Computed values

Within HSE06, Cl on O's site next to Hf on Al's site in alpha-Al2O3 (R-3c) (remark: Cl_O–Hf_Al(0) is lower with its parts further apart; the host may rearrange around Cl_O–Hf_Al(-2)) is found to have a transition level above valence band (0/-2) of 7.27 eV and a transition level below conduction band (0/-2) of 0.84 eV. Within HSE06, the point defect F_Se in roterbärite (BiCuPdSe3) (4a site at (0.23, 0.13, 0.91)) is found to have a transition level above valence band (+1/-1) of 0.69 eV and a transition level below conduction band (+1/-1) of 0.31 eV. Within DD-RSH-CAM, interstitial B in PKU-5 (Al4B6O15) (remark: further charges may be stable) is found to have a transition level above valence band (-1/-2) of 9.20 eV, a transition level below conduction band (-1/-2) of 1.23 eV, a transition level above valence band (-2/-3) of 9.29 eV and a transition level below conduction band (-2/-3) of 1.15 eV. Within HSE06, the point defect O_i in triclinic ordered Ga1.5Al0.5O3 (P-1) is found to have a transition level above valence band (+2/+1) of 0.40 eV and a transition level below conduction band (+2/+1) of 4.23 eV.